Simulation summary

Formula	Space group	Theory	Volume [Å^3/atom]
K2CrVN4	I-4	r²SCAN	15.8
Ti2Co4GaGe	R-3m	r²SCAN	12.2